Simulation summary

Crystal & Symmetry & Case & observed & Method & Remark & Result \\
\hline
emplectite CuBiS$_2$ & - & (100)-oriented surface, d$_{slab}$ = 6.2 Å & bulk CuBiS2 (Pnma): band gap 1.65 eV (approximate value) & GGA-PBEsol & - & theoretical E$_g$^dir 0.721 eV \\
ZrTiSi4 & Amm2 & (010) surface, 5.4 Å film & - & revPBE & - & electron work function 4.2 eV \\
InCu7O4 & P2/m & neutral O vacancy (3-fold site), 24-atom cell, from the pure elements & - & LDA & doubtful: it includes the strain energy of another functional's geometry & formation enthalpy 2.7 eV \\
GaSbTe3 & R3m & - & - & rev-vdW-DF2 & - & electronic density of states near the Fermi level (within about 0.4 eV) 0.379 states/eV per atom \\
TiMoC & #156 & neutral molybdenum antisite on the titanium site, 27-atom simulation cell, with respect to the elemental phases & - & GGA-PBE & - & formation enthalpy 0.8 eV \\
PdNiGeSi & #11 & (001)-oriented surface, d$_{slab}$ = 18.0 Å & - & GGA-PBEsol & - & electronic density of states near the Fermi level (within about 0.2 eV) 0.362 states/eV per atom \\
eta-AuSn$_4$ & #68 & (001)-oriented surface, d$_{slab}$ = 10.0 Å & - & rev-vdW-DF2 & - & electron work function 4.4 eV \\
AlW$_2$ & #69 & (001)-oriented surface, d$_{slab}$ = 19.6 Å & - & GGA-PBEsol & - & surface energy per unit area 3.9 J m-2 \\